Computed values

a (101)-oriented Zn₂Cu₄Ca surface [I4/mmm, no. 139] (3.9 Å thick) was studied in HSE12s (remark: doubtful: the k-mesh, or the interpolation on it, may be too coarse), where its density of states within about 0.2 eV of the Fermi energy equals 0.300 states/eV per atom.
Within r²SCAN, PtV₈ [I4/mmm, no. 139] is found to have a density of states within about 0.2 eV of the Fermi energy of 0.997 states/eV per atom.
Within r²SCAN, Ti₂NbSiC₄ [P3m1, no. 156] is found to have a density of states within about 0.2 eV of the Fermi energy of 0.442 states/eV per atom.
Within HSE06, a (100)-oriented IrB surface [P4/nmm, no. 129] (8.5 Å thick) (remark: doubtful) is found to have a density of states within about 0.2 eV of the Fermi energy of 0.344 states/eV per atom.
a (110)-oriented Zr₂Hf₃C₂N₃ surface [I4mm, no. 107] (4.6 Å thick) was studied in SOGGA, where its density of states within about 0.2 eV of the Fermi energy equals 0.417 states/eV per atom.
Within PBEsol, a (001)-oriented tetragonal PdF₂ surface (5.2 Å thick) is found to have a density of states within about 0.2 eV of the Fermi energy of 0.894 states/eV per atom.
Within r²SCAN, Zn₃Ir₃Mg₂ [Amm2, no. 38] is found to have a density of states within about 0.2 eV of the Fermi energy of 0.476 states/eV per atom.
Within optB86b-vdW, a (101̄0)-oriented Cu₃Ir surface [P6₃/mmc, no. 194] (13.4 Å thick) is found to have a density of states within about 0.2 eV of the Fermi energy of 1.015 states/eV per atom.
a (110)-oriented Bi₄CuAu₅ surface [I4, no. 79] (18.2 Å thick) was studied in HSE06, where its density of states within about 0.2 eV of the Fermi energy equals 0.388 states/eV per atom.
Within HSE06, BiZr₂O₂ [I4/mmm, no. 139] is found to have a density of states within about 0.2 eV of the Fermi energy of 0.221 states/eV per atom.
Within HSE06, a film with its surfaces parallel to the (001) planes of ZnMgSr (≈8-Å-thick layer with the outermost Sr substituted by Ba, indices in the ordered crystal's lattice basis) is found to have a density of states within about 0.2 eV of the Fermi energy of 0.737 states/eV per atom.
a (110)-oriented AgAuZrHf surface [P4mm, no. 99] (7.3 Å thick) was studied in r²SCAN, where its density of states within about 0.2 eV of the Fermi energy equals 0.793 states/eV per atom.
Within r²SCAN, a film with its surfaces parallel to the (101̄0) planes of Pt₂Nb₃Ti₄ (≈8-Å-thick layer with the outermost Pt substituted by Au, indices in the ordered crystal's lattice basis) is found to have a density of states within about 0.2 eV of the Fermi energy of 1.038 states/eV per atom.
Within r²SCAN, a (010)-oriented Ni₂Si surface [Pmmn, no. 59] (5.6 Å thick) is found to have a density of states within about 0.2 eV of the Fermi energy of 0.641 states/eV per atom.
Within r2SCAN+D3(BJ), a (101̄0)-oriented Nb₂ScB₆ surface [P6/mmm, no. 191] (9.3 Å thick) is found to have a density of states within about 0.2 eV of the Fermi energy of 0.306 states/eV per atom.
CoZr₄ [Ibam, no. 72] was studied in LDA, where its density of states within about 0.2 eV of the Fermi energy equals 1.386 states/eV per atom.
a (100)-oriented β-ZrSi surface [Cmcm, no. 63] (11.2 Å thick) was studied in PBEsol, where its density of states within about 0.2 eV of the Fermi energy equals 0.648 states/eV per atom.
Within PBEsol, a (100)-oriented CuAgBaSb₂ surface [P4/nmm, no. 129] (9.4 Å thick) is found to have a density of states within about 0.2 eV of the Fermi energy of 0.426 states/eV per atom.
Within HISS, a (112̄0)-oriented In₃NiPd surface [P3̄m1, no. 164] (8.9 Å thick) is found to have a density of states within about 0.2 eV of the Fermi energy of 0.316 states/eV per atom.
InPd₃ [P6₃/mmc, no. 194] was studied in rVV10, where its density of states within about 0.2 eV of the Fermi energy equals 0.810 states/eV per atom.
a (100)-oriented GaZn₂Ti₃ surface [Cmmm, no. 65] (7.9 Å thick) was studied in r2SCAN+SOC, where its density of states within about 0.2 eV of the Fermi energy equals 1.084 states/eV per atom.
a (110)-oriented AlZn₄Cu₄ surface [I4/mmm, no. 139] (11.0 Å thick) was studied in r²SCAN (remark: doubtful), where its density of states within about 0.2 eV of the Fermi energy equals 0.256 states/eV per atom.
Within LDA, a (001)-oriented SnIn surface [Pmmn, no. 59] (6.7 Å thick) is found to have a density of states within about 0.2 eV of the Fermi energy of 0.390 states/eV per atom.
a (100)-oriented Ru₂O₅ surface [C2/m, no. 12] (7.7 Å thick) was studied in r2SCAN+SOC, where its density of states within about 0.2 eV of the Fermi energy equals 0.567 states/eV per atom.